Simulation summary

[HSE06 on r²SCAN geometries] rearranged form of bare monoclinic HfO2(001), recoil ejection of O from the surface, kick along the outward normal to the O atom, which has 2 O-Hf bonds to the surface and is outermost, 1.06 nm² cell at 0 K (remark: not checked against measurements): single-point removal energy of neutral O with no geometry optimization = 9.38 eV
[HSE06 (partly with r²SCAN force constants) + T-matrix and Boltzmann transport] AlN, vacancy on Al's site, charge -3, no free-carrier scattering, 1e20 defects/cm³, 300 K, relaxation-time approximation (remark: the same calculation in r2SCAN missed its lab check on dopants that give free carriers; the defect's scattering is probably a little low; a lower structure may have been missed; this charge state may not be the stable one): phonon frequency at 50% thermal conductivity accumulation = 3.1 THz, phonon MFP Λ at κ_cum/κL = 50% = 430 nm
[RPBE//rev-vdW-DF2] OCHCHCO adsorbed on the Co (0001) facet (remark: the same calculation in rev-vdW-DF2 missed its lab check): chemisorption or physisorption energy (negative if bound) = -0.44 eV, formation energy (gas-phase references: H₂O, CH₄, H₂) = 5.79 eV
[HSE06 on r²SCAN geometries] amorphous GaZnO_x (Ga/Zn = 1/1), Zn atom (bonded to 4 O; 3.89 Å from the defect) at an O vacancy (charge +2; the missing O was bonded to 2 Ga and 1 Zn; nearest metals Ga at 1.9 Å, Ga at 2.0 Å, Zn at 2.2 Å, Zn at 3.1 Å and Ga at 3.2 Å) (remark: such values missed their lab check; a learned potential made the glass): ⁶⁷Zn C_Q = 28.0 MHz
[PBEsol + Boltzmann transport] Cu₂As (space group P4/nmm, No. 129) (remark: the same calculation in r2SCAN missed its lab check): ρph along the a axis at 295 K = 11.8 uOhm cm, electrical resistivity due to phonon scattering at 295 K, current along c = 15.2 uOhm cm, phonon-limited electrical resistivity at 295 K, averaged over directions = 12.7 uOhm cm
[r2SCAN] α-quartz GeO₂ (space group P3₁21, No. 152), point defect V_Ge, in its lowest form at each charge (remark: not checked against measurements): (2-/0) defect level above the top of the valence band = 2.51 eV
[LC-ωPBE-D3(BJ)/SMD//B3LYP-D4] wet-chemical oxidation of the silicon–germanium bond in SiH₂(OH)–Ge(SiH₃)₃ (SiGe cluster model) by aqueous peracetic acid, 3 further explicit waters, etchant at 1 mol/L, an alternative to the lowest path found, one-step oxidation (remark: this method missed its lab check; ωB97M-V's barriers for Ge and SiGe are far above those from measured etch rates): Gibbs energy of activation at 25 °C taken as the largest increase from the reactants or any preceding minimum = 132.6 kJ mol⁻¹
[a collision-limit estimate on r²SCAN-D4//PBE0-D3(BJ)] gas-phase reaction MoCp(CO)2(NO) → MoCp(CO)2 + NO (remark: not checked against measurements; a ground state's spin is unsure): upper bound on log10(k∞/s⁻¹) at 200 °C = -21.8, upper bound on log10(k∞/s⁻¹) at 300 °C = -14.6, upper bound on log10(k∞/s⁻¹) at 400 °C = -9.6